Computed values

- HfN3Zr2 (space group C2/m, #12), oxygen substitutional on nitrogen (site 1 of 2), with 5.56% oxygen: r²SCAN+D3(BJ)-ATM average DOS within approximately ±0.4 eV of the Fermi level 0.315 states/eV per atom
- AlSi2SnY2 (space group C2/m, #12), (010) surface plane, t_film = 8.3 Å: WC average DOS within approximately ±0.2 eV of the Fermi level 0.437 states/eV per atom